First-principles data

crystal, system, functional, force on the TiO group directed back towards the surface at 110.12 fs [eV/Å], force on the TiO group directed back towards the surface at 149.42 fs [eV/Å], force on the TiO group directed back towards the surface at 197.08 fs [eV/Å]
"TiN(100) partially O-substituted on the N sublattice at 8.4 per nm², initially bare", "recoil ejection of TiO from the surface, TiO (bridging ligands included) given a 10.32 eV kick normal to and out of the surface, 2 Ti-N, 2 Ti-O and 4 O-Ti bonds to the surface, Ti lying 0.36 Å below the top atom, 0.71 nm² lateral cell, 0 K, one MD run", r2SCAN molecular dynamics, 0.95, 0.41, 0.18